Simulation summary

Crystal, Space group, Case, Theory, Remark, Result
gas-phase dissociative ionization e⁻ + AlMe3(OMe2) → AlMe2(OMe2) + CH3⁺ + 2 e⁻, -, -, ωB97M-V//ωB97X-D3(BJ), not checked against measurements, thermochemical threshold energy at 0 K 13.56 eV
GaInZnO4, R3m, "Sc atom occupying an In lattice site (Sc_{In}), ordered host, 1×10²⁰ defects per cm³ in charge state 0", PBEsol (partly with r2SCAN force constants) + T-matrix and Boltzmann transport, "the same calculation in r2SCAN missed its lab check; the real, disordered material conducts heat much less well", lattice thermal conductivity at 300 K (perpendicular to c) 24.1 W/(m K); lattice thermal conductivity at 300 K (along c) 17.9 W/(m K)
gaseous ZrCl3(OEt), -, name: trichloro(ethoxo)zirconium, ωB97M-V without VV10//ωB97X-D3(BJ), not checked against measurements, mean static electronic polarizability 16.8 Å³
"wurtzite AlN doped with Sc (25% of all cation sites), with the dopants filling adjacent c-planes in sequence", -, "fully relaxed Al36Sc12N48 supercell, single-domain", r2SCAN+rVV10, -, elastic constant C11 336 GPa; elastic constant C12 123 GPa; elastic constant C13 119 GPa; elastic constant C33 311 GPa; elastic constant C44 65 GPa